First-principles data

[r²SCAN+rVV10 on rescaled rev-vdW-DF2 geometries] Pt in place of one Co atom in the top plane of the ferromagnetic Co(0001) surface (remark: the same calculation in rev-vdW-DF2 missed its lab check on pure metals): ΔE for host + Pt(s) → host with Pt replacing one Co + Co(s, ferromagnetic) = -0.81 eV, energy of segregation from the corresponding site 4.0 Å deep to this site (negative if favorable) = -0.62 eV
[r²SCAN-D4//ωB97X-D3(BJ)] gas-phase EI fragmentation RhOF2 + e⁻ → [RhF2]⁺ + O + 2e⁻ (remark: not checked against measurements): thermodynamic energy threshold E_thr at 0 K = 14.29 eV
[r2SCAN] added Cs atom in organosilicate glass (SiCOH), methyl-to-silicon ratio 2:3, charge +1, mean over cells (remark: the glass is a bond-switching model): Bader charge of Cs in the initial-state minimum before the hop = 0.92 e, M_tot at the migration IS = 0 μ_B, nearest-neighbour distance of Cs in the initial state of migration = 3.01 angstrom, strain energy of the glass in the initial state of migration = 0.29 eV
[rev-vdW-DF2//r²SCAN+rVV10] otherwise H-covered Si(001)-2×1 with rebonded SB steps, reaction Ga(C2H5)3(g) → Ga(C2H5)2* + C2H5* (dissociative adsorption) at two neighbouring rebonded atoms at a step's foot (bare Si and bare Si), 4.73 nm² cell (remark: not checked against measurements): E_ads before reaction (negative = bound) = -1.20 eV, energy of reaction, from isolated reactants to product = -3.28 eV